Relaxed structures from a DFT study of B on Ga's site at the As core of the 30° Shockley partial in GaAs (F-43m)

They can include metastable forms and reference structures, such as a clean host or a free molecule. Learned potentials proposed many of the starting structures, and made any amorphous part.

The defect in the dipole's cell (As288BGa287, charge -2), relaxed in r2SCAN:
576
Lattice="21.4436 -19.6645 0.9696 20.3312 19.6645 -0.8532 0 0 16.0337" pbc="T T T"
As 12.494 9.399 -0.357
Ga 28.79 10.298 -0.29
As 17.192 6.121 -0.183
As 24.173 6.146 -0.152
Ga 19.512 6.937 -0.15
Ga 26.482 6.978 -0.205
As 19.493 9.393 -0.162
As 26.477 9.44 -0.209
Ga 14.827 10.211 -0.231
Ga 21.811 10.21 -0.155
As 14.855 12.674 -0.204
Ga 17.248 3.664 -0.118
Ga 24.227 3.688 -0.099
As 21.824 12.663 -0.118
Ga 17.188 13.487 -0.13
Ga 24.141 13.48 -0.144
As 24.146 15.931 -0.063
Ga 15.19 0.372 0.042
As 17.243 15.943 -0.043
Ga 19.573 16.776 -0.014
As 12.946 -0.52 0.129
Ga 26.856 -2.859 0.237
Ga 12.94 -3.001 0.277
As 29.292 -6.939 0.406
As 31.64 -3.584 0.397
B 10.733 -6.251 0.469
Ga 31.621 -6.068 0.498
As 10.735 -4.137 0.469
As 8.671 -6.913 0.578
Ga 6.117 -2.903 0.746
Ga 33.997 -2.803 0.863
As 6.163 -0.442 0.948
Ga 3.921 0.424 0.992
As 41.186 -0.424 1.103
Ga 38.91 0.417 1.162
As 4.228 2.872 1.225
As 34.157 -0.359 1.279
Ga 6.608 3.636 1.32
As 6.646 6.109 1.395
Ga 34.485 3.758 1.509
As 34.522 6.201 1.538
Ga 8.987 6.912 1.57
Ga 11.327 10.248 1.621
As 11.427 2.773 1.698
As 32.186 3.001 1.676
As 13.688 6.114 1.724
Ga 29.909 7.003 1.669
As 29.895 9.437 1.692
As 9.607 -0.705 1.824
Ga 13.738 3.649 1.803
Ga 27.677 3.686 1.849
As 27.623 6.142 1.79
Ga 16.013 6.937 1.806
As 16.001 9.397 1.786
As 22.979 9.399 1.841
Ga 18.327 10.212 1.839
Ga 25.291 10.22 1.799
As 25.335 12.665 1.816
As 18.441 2.857 1.907
As 25.381 2.86 1.911
Ga 20.748 3.676 1.917
As 20.689 6.129 1.86
Ga 23.001 6.947 1.851
As 18.344 12.669 1.876
Ga 20.668 13.487 1.895
As 23.218 -0.419 2.05
As 30.038 -0.406 1.956
Ga 18.601 0.407 2.049
Ga 25.516 0.405 2.01
As 20.702 15.941 1.98
Ga 23.019 16.775 1.964
As 16.323 -0.423 2.076
Ga 11.782 0.347 2.08
As 18.722 -16.784 2.214
Ga 21.039 -15.957 2.186
As 11.752 -6.944 2.218
As 21.041 -3.685 2.19
Ga 16.415 -2.874 2.197
Ga 23.352 -2.872 2.193
As 21.104 -13.5 2.258
Ga 16.497 -12.663 2.313
Ga 23.428 -12.688 2.274
As 16.498 -10.215 2.335
As 23.448 -10.229 2.297
Ga 18.807 -9.404 2.292
Ga 25.777 -9.424 2.349
As 18.78 -6.952 2.273
As 25.764 -6.964 2.314
Ga 14.098 -6.162 2.289
Ga 21.093 -6.139 2.26
As 14.132 -3.718 2.28
As 28.048 -3.68 2.287
Ga 30.369 -2.82 2.323
Ga 11.858 -9.393 2.395
Ga 28.09 -6.138 2.383
Ga 9.599 -3.106 2.408
Ga 32.165 0.66 2.377
As 30.449 -10.269 2.491
As 32.791 -6.937 2.538
Ga 7.334 -6.182 2.58
As 7.262 -3.752 2.699
Ga 35.134 -6.15 2.759
As 35.185 -3.69 2.846
Ga 37.542 -2.887 2.942
Ga 7.513 0.309 2.913
As 2.781 -0.426 2.969
Ga 0.516 0.42 3.031
As 37.776 -0.432 3.154
Ga 35.498 0.374 3.25
As 7.823 2.765 3.309
As 35.61 2.865 3.464
Ga 33.364 7.041 3.546
Ga 10.191 3.556 3.643
As 10.169 6.053 3.601
Ga 31.082 3.859 3.69
As 31.048 6.274 3.68
Ga 12.492 6.922 3.703
As 12.496 9.401 3.651
Ga 28.74 10.236 3.716
As 14.944 2.85 3.845
As 28.84 2.869 3.842
As 17.198 6.13 3.826
Ga 26.465 6.956 3.801
As 19.499 9.398 3.844
As 26.437 9.404 3.797
Ga 14.827 10.219 3.778
Ga 21.818 10.217 3.849
As 14.849 12.684 3.807
Ga 24.167 13.492 3.841
As 21.915 2.854 3.934
Ga 17.255 3.675 3.891
Ga 24.216 3.674 3.909
As 24.161 6.128 3.855
Ga 19.517 6.944 3.857
As 21.843 12.67 3.878
Ga 17.183 13.491 3.884
As 24.173 15.94 3.93
Ga 15.133 0.4 4.046
Ga 22.052 0.402 4.045
Ga 28.91 0.386 3.981
As 17.231 15.947 3.979
Ga 19.562 16.777 4.001
As 12.865 -0.44 4.136
As 19.759 -0.416 4.067
As 26.625 -0.42 4.058
As 22.181 -16.783 4.183
Ga 17.574 -15.958 4.237
Ga 24.522 -15.963 4.205
As 17.567 -3.686 4.213
As 24.528 -3.693 4.223
Ga 19.868 -2.869 4.183
As 17.635 -13.499 4.303
As 24.586 -13.504 4.28
Ga 19.948 -12.682 4.271
As 19.96 -10.224 4.296
Ga 15.333 -9.395 4.344
Ga 22.279 -9.413 4.297
As 15.27 -6.952 4.306
As 22.258 -6.957 4.275
Ga 17.587 -6.136 4.26
Ga 24.581 -6.148 4.301
Ga 12.955 -2.895 4.266
Ga 26.845 -2.866 4.255
Ga 26.931 -12.718 4.361
As 13.019 -10.177 4.405
As 26.954 -10.245 4.366
As 29.295 -6.94 4.414
Ga 10.715 -6.203 4.369
As 31.655 -3.584 4.402
Ga 29.286 -9.418 4.469
Ga 31.627 -6.07 4.504
As 10.699 -3.782 4.454
As 8.409 -6.992 4.599
Ga 6.147 -2.871 4.74
Ga 34.036 -2.842 4.858
As 6.27 -0.425 4.915
Ga 4.002 0.403 4.948
Ga 32.249 0.658 4.862
As 41.142 -0.422 5.141
Ga 38.859 0.417 5.21
As 4.246 2.859 5.222
As 34.37 -0.425 5.279
Ga 6.631 3.601 5.317
As 6.658 6.088 5.393
Ga 34.501 3.78 5.481
As 34.519 6.226 5.534
As 32.224 2.984 5.639
Ga 8.994 6.906 5.57
Ga 11.328 10.249 5.629
As 9.442 -0.582 5.69
As 11.424 2.778 5.718
As 13.69 6.121 5.734
Ga 29.901 7.021 5.711
As 29.891 9.455 5.714
Ga 13.727 3.656 5.814
Ga 27.668 3.69 5.829
As 27.617 6.146 5.8
Ga 16.014 6.942 5.813
As 16.006 9.401 5.792
Ga 18.332 10.213 5.845
Ga 25.28 10.215 5.812
As 25.282 12.662 5.844
As 30.238 -0.348 5.95
As 18.436 2.859 5.918
As 25.373 2.858 5.92
Ga 20.744 3.673 5.928
As 20.685 6.127 5.87
Ga 22.996 6.943 5.859
As 22.97 9.395 5.851
As 18.356 12.669 5.878
Ga 20.682 13.49 5.894
Ga 25.478 0.404 6.048
As 20.72 15.943 5.979
Ga 23.04 16.778 5.959
As 16.292 -0.414 6.073
As 23.189 -0.423 6.076
Ga 11.612 0.326 6.114
Ga 18.58 0.407 6.052
As 18.71 -16.782 6.227
Ga 21.032 -15.957 6.198
As 21.031 -3.686 6.204
Ga 16.394 -2.866 6.207
Ga 23.343 -2.875 6.205
As 21.1 -13.499 6.269
Ga 16.496 -12.652 6.319
Ga 23.426 -12.684 6.284
As 16.489 -10.204 6.343
As 23.448 -10.225 6.305
Ga 18.8 -9.397 6.301
As 25.771 -6.956 6.321
As 18.757 -6.946 6.275
Ga 14.142 -6.142 6.336
Ga 21.076 -6.14 6.266
As 14.107 -3.693 6.282
As 28.072 -3.661 6.291
Ga 30.397 -2.783 6.321
Ga 11.874 -9.411 6.447
Ga 25.779 -9.419 6.353
As 11.85 -6.979 6.41
Ga 28.101 -6.126 6.389
As 30.452 -10.273 6.496
As 32.79 -6.936 6.549
Ga 9.542 -2.866 6.457
Ga 7.252 -6.167 6.625
As 7.261 -3.737 6.705
Ga 35.132 -6.148 6.78
As 35.172 -3.687 6.881
As 2.837 -0.422 6.943
Ga 37.523 -2.873 6.963
Ga 7.618 0.314 7.004
Ga 0.565 0.417 7.018
As 37.694 -0.41 7.21
Ga 35.402 0.461 7.337
As 7.812 2.789 7.345
As 35.588 2.925 7.482
Ga 10.174 3.577 7.643
As 10.171 6.069 7.611
Ga 33.366 7.016 7.57
Ga 31.081 3.74 7.676
As 31.067 6.191 7.678
Ga 12.493 6.931 7.71
As 12.5 9.408 7.66
Ga 28.73 10.256 7.727
As 28.811 2.889 7.84
As 17.195 6.131 7.835
Ga 26.459 6.952 7.812
As 26.434 9.403 7.807
Ga 14.834 10.218 7.786
As 14.864 12.679 7.814
Ga 28.995 0.444 7.914
As 14.935 2.853 7.854
As 21.912 2.853 7.946
Ga 17.246 3.675 7.9
Ga 24.216 3.676 7.92
As 24.154 6.129 7.866
Ga 19.514 6.943 7.867
As 19.495 9.398 7.855
Ga 21.813 10.215 7.86
As 21.823 12.669 7.896
Ga 17.2 13.491 7.888
Ga 24.136 13.495 7.865
As 24.168 15.945 7.943
As 26.696 -0.41 8.034
As 17.252 15.947 7.974
Ga 19.586 16.776 8.004
As 12.833 -0.425 8.139
As 19.723 -0.415 8.084
Ga 15.103 0.401 8.053
Ga 22.021 0.4 8.064
As 22.193 -16.785 8.182
Ga 24.533 -15.965 8.197
As 17.55 -3.681 8.225
As 24.536 -3.689 8.227
Ga 19.853 -2.867 8.194
Ga 17.574 -15.949 8.251
As 17.63 -13.49 8.313
As 24.592 -13.506 8.281
Ga 19.945 -12.678 8.281
As 19.958 -10.22 8.303
Ga 22.278 -9.41 8.304
As 22.252 -6.954 8.28
As 15.292 -6.946 8.349
Ga 17.599 -6.133 8.288
Ga 24.579 -6.146 8.305
Ga 12.933 -2.872 8.281
Ga 26.855 -2.86 8.255
Ga 26.937 -12.718 8.351
As 13.02 -10.201 8.45
As 26.956 -10.246 8.366
Ga 15.329 -9.394 8.36
As 29.294 -6.942 8.421
As 31.641 -3.585 8.413
Ga 29.288 -9.42 8.473
Ga 10.703 -6.159 8.455
Ga 31.623 -6.069 8.514
As 10.668 -3.735 8.453
As 8.399 -6.977 8.607
Ga 6.144 -2.872 8.743
Ga 33.998 -2.803 8.88
As 6.258 -0.418 8.934
Ga 3.995 0.412 8.959
As 41.206 -0.424 9.134
Ga 38.924 0.416 9.188
As 4.24 2.869 9.229
As 34.157 -0.359 9.297
Ga 6.613 3.649 9.313
As 6.65 6.12 9.402
Ga 34.481 3.773 9.53
As 34.513 6.22 9.566
Ga 8.993 6.915 9.578
Ga 11.331 10.25 9.637
As 11.415 2.788 9.721
As 32.186 3.004 9.692
As 13.688 6.124 9.743
Ga 29.907 7.015 9.687
As 29.89 9.452 9.707
As 9.429 -0.558 9.804
Ga 13.719 3.659 9.82
As 27.622 6.143 9.806
Ga 16.013 6.942 9.824
As 16.005 9.402 9.804
Ga 25.277 10.214 9.821
As 18.426 2.856 9.927
As 25.381 2.858 9.927
Ga 20.737 3.67 9.937
Ga 27.677 3.687 9.867
As 20.68 6.124 9.88
Ga 22.992 6.941 9.871
As 22.967 9.393 9.861
Ga 18.332 10.216 9.858
As 18.357 12.674 9.897
As 25.277 12.661 9.855
Ga 20.684 13.492 9.918
As 30.04 -0.405 9.972
Ga 25.515 0.405 10.026
As 20.723 15.948 9.998
Ga 23.046 16.78 9.975
As 16.239 -0.412 10.101
As 23.217 -0.422 10.065
Ga 11.602 0.342 10.129
Ga 18.541 0.404 10.072
As 18.727 -16.784 10.228
Ga 21.045 -15.959 10.199
As 21.036 -3.687 10.206
Ga 16.375 -2.862 10.222
Ga 23.348 -2.874 10.209
As 21.106 -13.502 10.272
Ga 16.491 -12.655 10.333
Ga 23.432 -12.689 10.287
As 23.449 -10.231 10.31
Ga 18.8 -9.399 10.311
As 25.764 -6.965 10.325
As 18.761 -6.948 10.299
Ga 21.08 -6.14 10.279
As 14.082 -3.685 10.299
As 28.049 -3.681 10.302
Ga 30.369 -2.82 10.338
As 16.489 -10.206 10.355
Ga 25.778 -9.426 10.357
Ga 14.128 -6.133 10.365
Ga 28.09 -6.139 10.396
Ga 32.166 0.662 10.393
As 30.453 -10.266 10.506
Ga 11.862 -9.38 10.473
As 11.824 -6.935 10.511
Ga 9.525 -2.853 10.475
As 32.795 -6.935 10.555
Ga 7.247 -6.175 10.633
As 7.259 -3.746 10.707
Ga 35.138 -6.148 10.776
As 35.189 -3.689 10.862
Ga 37.547 -2.887 10.959
As 2.867 -0.418 10.98
Ga 0.577 0.414 11.05
Ga 7.564 0.376 10.969
As 37.78 -0.433 11.172
Ga 35.5 0.373 11.264
As 7.781 2.826 11.342
As 35.614 2.863 11.475
Ga 10.154 3.574 11.639
As 10.165 6.066 11.623
Ga 33.361 7.05 11.589
Ga 31.083 3.86 11.706
As 31.047 6.275 11.695
Ga 12.49 6.924 11.72
As 12.497 9.403 11.671
Ga 28.739 10.236 11.736
As 17.19 6.124 11.845
Ga 26.465 6.957 11.817
As 26.436 9.405 11.815
Ga 14.828 10.22 11.796
As 14.852 12.685 11.825
As 14.922 2.844 11.864
As 21.914 2.853 11.95
As 28.841 2.87 11.859
Ga 17.241 3.666 11.912
Ga 24.215 3.673 11.925
As 24.16 6.128 11.872
Ga 19.511 6.94 11.877
As 19.497 9.396 11.864
Ga 21.817 10.216 11.873
As 21.846 12.671 11.914
Ga 17.187 13.491 11.901
Ga 24.173 13.492 11.895
Ga 28.911 0.387 11.996
As 17.238 15.948 11.995
As 24.179 15.947 11.96
Ga 19.572 16.778 12.016
As 19.75 -0.419 12.068
As 26.628 -0.42 12.072
Ga 15.044 0.394 12.099
Ga 22.046 0.4 12.054
As 22.192 -16.785 12.195
Ga 24.53 -15.966 12.206
As 17.559 -3.687 12.221
As 24.53 -3.696 12.236
Ga 19.862 -2.871 12.196
As 12.737 -0.438 12.203
Ga 17.578 -15.959 12.25
As 17.638 -13.5 12.315
As 24.591 -13.506 12.293
Ga 19.952 -12.684 12.284
As 19.964 -10.227 12.308
Ga 22.282 -9.415 12.311
As 22.262 -6.959 12.286
Ga 24.584 -6.151 12.314
Ga 17.585 -6.137 12.306
Ga 12.922 -2.881 12.314
Ga 26.846 -2.867 12.27
Ga 26.93 -12.704 12.363
As 26.954 -10.236 12.378
Ga 15.33 -9.389 12.369
As 15.265 -6.947 12.379
As 29.297 -6.938 12.429
As 31.656 -3.583 12.418
As 13.013 -10.164 12.474
Ga 29.288 -9.415 12.482
Ga 31.628 -6.068 12.519
As 10.626 -3.67 12.514
As 8.39 -6.99 12.618
Ga 10.671 -6.123 12.579
Ga 6.166 -2.902 12.75
Ga 34.036 -2.842 12.872
As 6.351 -0.443 12.938
Ga 32.247 0.657 12.876
Ga 4.059 0.412 12.994
As 41.164 -0.421 13.147
Ga 38.874 0.416 13.22
As 4.246 2.872 13.241
As 34.368 -0.426 13.292
Ga 6.604 3.668 13.326
As 6.647 6.132 13.415
Ga 34.506 3.764 13.494
As 34.531 6.204 13.548
Ga 8.99 6.919 13.588
Ga 11.328 10.251 13.646
As 11.375 2.756 13.741
As 32.224 2.982 13.654
Ga 29.903 7.012 13.727
As 29.891 9.444 13.729
Ga 13.708 3.626 13.835
Ga 27.668 3.691 13.846
As 13.673 6.098 13.755
As 27.618 6.147 13.815
Ga 16.003 6.927 13.833
As 15.998 9.39 13.81
Ga 25.287 10.212 13.837
As 18.437 2.854 13.932
As 25.375 2.859 13.935
Ga 20.746 3.672 13.945
As 20.687 6.126 13.887
Ga 22.999 6.943 13.877
As 22.975 9.395 13.872
Ga 18.326 10.207 13.864
As 18.35 12.664 13.899
As 25.323 12.656 13.892
Ga 20.675 13.487 13.919
As 30.238 -0.348 13.966
As 20.717 15.943 14
Ga 23.037 16.779 13.983
As 16.305 -0.429 14.069
As 23.194 -0.424 14.083
Ga 18.59 0.403 14.056
Ga 25.481 0.404 14.06
As 18.717 -16.784 14.241
Ga 21.039 -15.96 14.211
As 21.038 -3.688 14.213
Ga 16.403 -2.879 14.222
Ga 23.348 -2.875 14.218
As 21.105 -13.502 14.283
Ga 16.503 -12.66 14.333
Ga 23.43 -12.686 14.297
As 23.451 -10.227 14.32
Ga 18.809 -9.404 14.316
As 18.781 -6.953 14.294
As 25.774 -6.956 14.336
Ga 21.093 -6.141 14.282
As 14.114 -3.717 14.291
As 28.072 -3.661 14.307
Ga 30.397 -2.783 14.337
Ga 11.612 0.335 14.276
As 16.5 -10.213 14.354
Ga 25.781 -9.419 14.371
Ga 14.081 -6.158 14.409
Ga 28.102 -6.125 14.405
As 30.451 -10.264 14.516
Ga 11.848 -9.367 14.508
As 32.789 -6.934 14.566
As 11.726 -6.913 14.688
Ga 7.316 -6.202 14.685
As 7.222 -3.774 14.743
Ga 9.544 -3.083 14.659
Ga 35.13 -6.147 14.795
As 35.171 -3.686 14.897
Ga 37.523 -2.874 14.976
As 2.85 -0.419 14.965
Ga 0.57 0.418 15.03
Ga 7.364 0.371 15.038
As 37.695 -0.412 15.215
As 9.541 -0.694 15.311
Ga 35.403 0.454 15.348
As 7.767 2.811 15.344
As 35.593 2.914 15.496
As 10.156 6.063 15.633
Ga 33.374 6.988 15.576
Ga 10.153 3.573 15.668
Ga 31.082 3.733 15.692
As 31.069 6.182 15.693
Ga 12.486 6.92 15.73
Ga 28.994 0.443 15.93
As 14.936 2.823 15.869
As 28.81 2.887 15.857
As 21.924 2.861 15.96
As 19.748 -0.415 16.085
As 26.694 -0.41 16.05
Ga 22.04 0.405 16.072
As 22.191 -16.784 16.203
Ga 24.528 -15.964 16.22
As 17.572 -3.69 16.231
As 24.537 -3.688 16.243
Ga 19.871 -2.867 16.205
Ga 17.577 -15.953 16.265
As 17.636 -13.496 16.327
As 24.589 -13.506 16.302
Ga 19.951 -12.682 16.295
As 19.966 -10.225 16.318
Ga 22.284 -9.411 16.321
As 22.265 -6.955 16.296
Ga 17.622 -6.141 16.297
Ga 24.588 -6.145 16.323
Ga 26.929 -12.709 16.382
As 13.037 -10.237 16.447
As 26.953 -10.24 16.391
Ga 15.34 -9.413 16.37
As 15.32 -6.967 16.355
Ga 29.285 -9.417 16.494
